DFT results

| formula | case | theory | mass-weighted structural difference ΔQ = (Σ m_i ΔR_i²)^½ between charge states +1 and 0 [amu^½ Å] | largest single-atom relaxation between charge states +1 and 0 [angstrom] |
|---|---|---|---|---|
| 4H-SiC | Ge–vacancy complex (Ge(Si)–V(C)), hk pair with h on the Si sublattice and k on the C sublattice, net magnetic moment 1 μB when the charge is +1 and 0 μB when it is 0 | DD-r2SCAN | 2.01 | 0.16 |